r2SCAN+rVV10 gives the etch step (*Ge)SiCl3 + H(g) → *Ge• + SiHCl3(g) (H• breaking the last Si-Ge back bond, from the Si side) on Ge(111) with one H bonded to every outermost Ge atom (1.25 nm² surface cell) (remark: this method missed its lab check on barriers; no saddle was found; semilocal DFT tends to lower or remove radicals' barriers) an activation barrier (from the start of the path) of 0.00 eV and an overall barrier (largest rise from any state to a later one, desorption included) of 0.31 eV.
r2SCAN+rVV10 gives a freestanding (001)-oriented monoclinic Hf<sub>0.5</sub>Zr<sub>0.5</sub>O<sub>2</sub> (P21/c) thin film with a thickness of 6 cation layers (alternating Hf/Zr layers, coverage of 2 HF per 27 Å² surface cell on each side) (remark: not checked against measurements; sensitive to the arrangement of H; the k-mesh can miss a band edge) an ionisation energy (face with the lower vacuum level) of 7.51 eV and an electron affinity (face with the lower vacuum level) of 3.13 eV.
PBEsol ΔSCF on r2SCAN+rVV10 geometries predicts that an N atom (bonded to 2 C and Si, and to Hf of the surface) of intact adsorbed SiMe3(NMe2) on bare m-HfO<sub>2</sub>(001) surface (at a coverage of 0.95/nm²) (remark: not checked against measurements; the surface is metastable, as it has a lower form; a bond of the surface opens) has a core-level N 1s binding-energy shift (relative to N bonded to 2 C and Si in gaseous SiMe3(NMe2)) of 1.22 eV.
r2SCAN meta-GGA predicts that a C vacancy with added H near the interface of SiO2 on the polar faces of 4H-SiC (3.8 Å into the 4H-SiC from interface 1, the Si face, (0001), of 4H-SiC against SiO2) (remark: one site in one model; the same calculation in HSE06 missed its lab check) has a transition level above valence band of 4H-SiC (+3/+1) of 0.22 eV and a transition level above valence band of 4H-SiC (+1/0) of 1.51 eV.
r2SCAN+rVV10 gives the reaction H(surface) + HF(g) → F(surface) + H2(g) on diamond(100)-(2×1), with one H on each dimer atom, after replacing 7.9 H per nm² by F (1.01 nm² surface cell) (remark: this method missed its lab check on metals) a mean reaction energy (from zero up to this coverage) of 0.72 eV and a mean reaction energy (from 4.0 per nm² up to this coverage) of 0.78 eV.
one-shot HSE06 on r2SCAN+rVV10 orbitals and geometries gives a free-standing HfO<sub>2</sub> slab (parent phase: polar orthorhombic Pca21, orientation: (100), cation layers: 6) (polar axis c, 1×2 cell, bare, 1 Be for Hf and 1 O vacancy per 51 Å² cell, dopants in the middle layers) (remark: not checked against measurements; the doped film is only metastable; the k-mesh can miss a band edge) an ionisation energy (face with the higher vacuum level) of 8.45 eV, an ionisation energy (face with the lower vacuum level) of 8.29 eV, an electron affinity (face with the higher vacuum level) of 3.05 eV, an electron affinity (face with the lower vacuum level) of 2.88 eV and a computed band gap (counting any surface states) of 5.4 eV.
rev-vdW-DF2 predicts that the reaction Al(CH3CH(CH2)CH3)3* → Al(CH3CH(CH2)CH3)2* + CH3CH(CH2)CH3* on Al/Cu-terminated θ-CuAl2(101) (remark: this method missed its lab check) has an activation barrier from the adsorbed reactant of 0.06 eV and an energy of the transition state relative to the gas-phase reactant of -1.07 eV.
r2SCAN on HSE06 geometries predicts that a complex of substitutional Ge on the Zr site and substitutional Hf on the Zr site in m-zirconia (charge +1, spin 1/2, about C1 symmetry, nucleus: O with 1 Hf at 2.13 Å and 2 Zr at 2.21 to 2.22 Å, with the most spin) has a quadrupole coupling eQVzz/h of ¹⁷O of -10.8 MHz and a net spin on the atom (in its Voronoi cell) of 0.680 electrons.
HSE06 on r2SCAN geometries predicts that an O atom (bonded to 3 In; 3.55 Å from the defect) at an O vacancy with one H 2.6 Å away (charge -1; as H on metal; the missing O was bonded to 3 In and 1 Ga; the metals nearest to the vacant site are In at 1.7 Å, Ga at 2.2 Å, In at 2.2 Å, Ga at 2.5 Å and Ga at 3.5 Å) in amorphous indium gallium oxide with an atomic In:Ga ratio of 2:1 (remark: such values missed their lab check; a learned potential made the glass; metals trap two of the electrons, and in HSE06 such forms are almost never as stable as charge +1; the sign means little, as η is near 1) has a quadrupole coupling C_Q of ¹⁷O of 3.49 MHz.
HSE06 hybrid DFT gives interstitial O atom in the vicinity of the a-La<sub>2</sub>O<sub>3</sub>/a-SiO<sub>2</sub> interface (on the a-La<sub>2</sub>O<sub>3</sub> side, 1.8 Å from interface 1, bonds to La: 4 at charge +2, 4 at charge -2) (remark: one site in one model; the defect moves or rebonds away from this site) a net spin moment (charge state +1) of 1 μB, a length of the O atom's shortest bond, to La (charge state +1) of 2.266 Å, an intrinsic atomic orbital (IAO) charge of the O atom (charge state +1) of -0.75 e and a largest Hirshfeld spin of one atom, on O (charge state +1) of 0.47 μB.
harmonic transition-state theory on r2SCAN+rVV10//rev-vdW-DF2 gives the splitting of surface-bound NiCl<sub>2</sub> into surface-bound NiCl and Cl on the Al/Ni-terminated (110) face of NiAl already carrying 5.3 C<sub>2</sub>H<sub>5</sub> adsorbates per square nanometer (surface cell area 0.94 nm²) (remark: the same calculation in rev-vdW-DF2 missed its lab check on clean surfaces' barriers; the layer rearranges into a lower form than its reference; the layer has a lower arrangement that the search missed; the saddle has no imaginary mode on a rigid slab; counts from the reactant's rearranged layer; the top may be too high, as its layer is in a higher form than the reactant's) a log10 of the forward rate constant in s⁻¹ (200 °C) of 7.2, a log10 of the forward rate constant in s⁻¹ (300 °C) of 8.1 and a log10 of the forward rate constant in s⁻¹ (400 °C) of 8.8.
PBEsol on r2SCAN geometries predicts that Ge at an W site in a-Ni<sub>55</sub>W<sub>45</sub> (averaged over the different sites) (remark: not checked against measurements; a learned potential made the glass; some hops end in hardly any well; only 1 site gave a value; sites were chosen for an easy hop of the host's atom) has a barrier to hop into a neighbouring W vacancy of 0.12 eV.
r2SCAN+rVV10 gives an adatom of Au on free-standing monolayer WSe2 (2H) under 2% biaxial compression (remark: such values missed their lab check) a transition level above valence band (+1/0) of -0.08 eV, a transition level below conduction band (+1/0) of 1.84 eV, a transition level relative to the vacuum level (+1/0) of -5.34 eV, a transition level above valence band (0/-1) of 1.33 eV, a transition level below conduction band (0/-1) of 0.44 eV and a transition level relative to the vacuum level (0/-1) of -3.94 eV.
RPBE gives SiO2 (P42/mnm) (rutile-type structure, in tension along [100], other stresses relaxed) (remark: not checked against measurements; in r2SCAN an instability sets in before the peak) an engineering tensile strain at the peak stress of 17.5 %.
HSE06 ΔSCF on r2SCAN+rVV10 geometries gives a Mo atom (in a molecule with no bond to the surface; bonded to 12 C) of intact adsorbed Mo(C6H6)2 on amorphous Al<sub>2</sub>O<sub>3</sub> with a surface OH density of 7.2 nm⁻² (at a coverage of 0.90/nm²) (remark: not checked against measurements; one small patch, and a learned potential made the glass; the surface is metastable, as it has a lower form; less sure for a transition metal in a compound) a core-level Mo 3d5/2 binding-energy shift (relative to Mo bonded to 12 C in gaseous Mo(C6H6)2) of -0.52 eV.
RPBE on r2SCAN geometries predicts that vacancy-assisted Pt migration in niobium trialuminide (I4/mmm) (substitutional on the Al site, paired with V_Al) (remark: not checked against measurements) has a solute-vacancy binding energy (positive if they attract) of -0.22 eV.
HSE06 on r2SCAN geometries predicts that an In atom (neighbours O at 2.10, 2.10, 2.16, 2.17, 2.21 and 2.45 Å; nearest metal Ga at 3.06 Å; 5.3 Å from the defect) at an O vacancy with one H 4.1 Å away (charge 0; as H on metal; the missing O was bonded to 2 In, 1 Ga and 1 Zn; the metals nearest to the vacant site are In at 1.9 Å, In at 2.1 Å, Zn at 2.2 Å, Ga at 3.3 Å and Ga at 3.4 Å) in InGaZnO<sub>4</sub> (amorphous) (remark: a learned potential made the glass; it may ionize in a larger cell; this form is never the stable one in HSE06) has a net s spin on the atom (in its PAW sphere) of 0.004 electrons, a net p spin on the atom (in its PAW sphere) of 0.001 electrons and a net d spin on the atom (in its PAW sphere) of 0.000 electrons.
DD-r2SCAN gives a vacancy of Be in wurtzite BeO (P63mc) (net spin 1 μB at charge -1 and 0 μB at charge -2) (remark: such barriers missed their lab check, and real ones can be far lower) a Marcus capture barrier (hole capture at charge -2) of 0.75 eV.
HSE06 hybrid DFT gives interstitial Pd in rutile GeO2 (P42/mnm) (in the lowest form on its migration path) (remark: not checked against measurements) a lowest principal value of the elastic dipole (positive if it expands the crystal) (charge +2, Fermi level at the valence band top) of 16.1 eV, a middle principal value of the elastic dipole (positive if it expands the crystal) (charge +2, Fermi level at the valence band top) of 28.7 eV and a highest principal value of the elastic dipole (positive if it expands the crystal) (charge +2, Fermi level at the valence band top) of 45.5 eV.
LAK on r2SCAN geometries gives an O atom (bonded to 3 Ga and 1 Zn; 2.63 Å from the defect) at an O vacancy holding one H (charge +1; as H on metal; the missing O was bonded to 3 Ga; nearest metals Ga at 1.7 Å, Ga at 2.1 Å, Ga at 3.0 Å, Ga at 3.0 Å and Zn at 3.1 Å) in amorphous Ga-Zn oxide (Ga:Zn = 2:1) (remark: such values missed their lab check; a learned potential made the glass) a quadrupole coupling C_Q of ¹⁷O of -2.64 MHz.
r2SCAN+rVV10 on r2SCAN geometries predicts that a-SiO<sub>2</sub> (1 OH : 6 Si) with a single Ni interstitial (net charge +1, Fermi energy at midgap, cell average over ground-state sites) (remark: not checked against measurements; the glass is a bond-switching model) has a solution energy (against bulk Ni) of 1.96 eV and a solution energy (against a free Ni atom) of -2.89 eV.
HSE06 hybrid DFT predicts that interstitial H near the interface of SiO2 on the polar faces of GaN (4.8 Å into the GaN from interface 2, the N face, (000-1), of GaN against SiO2, bonded to 1 N at charge +1, bonded to 3 Ga at charge -1) (remark: one site in one model; this method missed its lab check) has an effective correlation energy U (charge 0) of -1.71 eV.
HSE06+rVV10 on r2SCAN+rVV10 geometries gives one Sc atom on free-standing monolayer 1T-PtSe2 with one Pt vacancy (remark: not checked against measurements; may not be converged; the atom pulls one of the sheet's from its place; from below, a trap on the path costs more to leave; leaving the opening costs more) a barrier to pass through the sheet from where it lands (from above) of 4.44 eV and a barrier to pass through the sheet from where it lands (from below) of 0.25 eV.
PBEsol (partly with r2SCAN force constants) + T-matrix and Boltzmann transport gives substitutional W on the In site in indium nitride (defect charge +3, concentration 1e20 cm⁻³, carrier-phonon scattering not included) (remark: the same calculation in r2SCAN missed its lab check on dopants that give free carriers; the defect's scattering is probably a little low; from a small supercell, whose images affect the defect strongly; the host's gap nearly or wholly closes in this functional) a lattice thermal conductivity at 300 K (perpendicular to c) of 48.5 W/(m K) and a lattice thermal conductivity at 300 K (along c) of 49.6 W/(m K).